Calculations on polar orthorhombic (Pca21) ZrO$_2$ with Si on 6.25% of the cation sites (in-plane lattice fixed to the polar phase's (111) plane at 0% biaxial strain, most stable orientation of this phase, one Zr$_{30}$Si$_2$O$_{64}$ special quasirandom structure) with r²SCAN+rVV10 yield a Si effective coordination number of 4.8, an average bond length of Si of 1.734 Å, a Zr effective coordination number of 6.4, an average bond length of Zr of 2.131 Å, an O effective coordination number of 3.0 and an average bond length of O of 2.083 Å.
With r²SCAN+rVV10, we obtain for polar orthorhombic (Pca21) HfO$_2$ with Si on 6.25% of the cation sites ((001) growth plane, -2% biaxial strain, disorder represented by a single quasi-random Hf$_{30}$Si$_2$O$_{64}$ supercell) a Si effective coordination number of 5.0, an average bond length of Si of 1.777 Å, a Hf effective coordination number of 6.6, an average bond length of Hf of 2.110 Å, an O effective coordination number of 3.1 and an average bond length of O of 2.070 Å.
With r²SCAN+rVV10, we obtain for polar orthorhombic (Pca21) Hf$_{0.5}$Zr$_{0.5}$O$_2$ with Si on 6.25% of the cation sites ((001) growth plane, -2% biaxial strain, disorder represented by a single quasi-random Hf$_{15}$Zr$_{15}$Si$_2$O$_{64}$ supercell) a Si effective coordination number of 4.9, an average bond length of Si of 1.738 Å, a Hf effective coordination number of 6.5, an average bond length of Hf of 2.108 Å, a Zr effective coordination number of 6.6 and an average bond length of Zr of 2.121 Å.
Calculations on monoclinic P21/c HfO$_2$ doped with 3.12% Si on the cation sites (no applied stress, one SQS realization with cell contents Hf$_{31}$SiO$_{64}$) with r²SCAN+rVV10 yield a Si effective coordination number of 4.9, an average bond length of Si of 1.793 Å, a Hf effective coordination number of 6.6, an average bond length of Hf of 2.120 Å, an O effective coordination number of 3.3 and an average bond length of O of 2.104 Å.
With r²SCAN+rVV10, we obtain for monoclinic P21/c HfO$_2$ co-doped with Si (3.12%) and Ti (3.12%) on the cation sublattice (no applied stress, one SQS realization with cell contents Hf$_{30}$SiTiO$_{64}$) a Si effective coordination number of 4.9, an average bond length of Si of 1.789 Å, a Hf effective coordination number of 6.6, an average bond length of Hf of 2.119 Å, a Ti effective coordination number of 5.4 and an average bond length of Ti of 1.987 Å.
With r²SCAN+rVV10, we obtain for P42/nmc Si:HfO$_2$ (12.5% Si on the cation sublattice, dopants filling adjacent (100) cation planes in sequence, indexed in the polar-phase cell) (unstrained Hf$_{28}$Si$_4$O$_{64}$ supercell) (remark: the tetragonal cell is distorted, and is tetragonal only on average) a Si effective coordination number of 4.0, an average bond length of Si of 1.657 Å, a Hf effective coordination number of 6.6, an average bond length of Hf of 2.130 Å, an O effective coordination number of 2.8 and an average bond length of O of 2.009 Å.
With r²SCAN+rVV10, we obtain for Si-doped monoclinic HfO$_2$ (P21/c) with 3.12% of cation sites doped and uncompensated O vacancies on 3.12% of O sites (no applied stress, one SQS realization with cell contents Hf$_{31}$SiO$_{62}$) a Si effective coordination number of 2.0, an average bond length of Si of 1.749 Å, a Hf effective coordination number of 6.6, an average bond length of Hf of 2.120 Å, an O effective coordination number of 3.4 and an average bond length of O of 2.113 Å.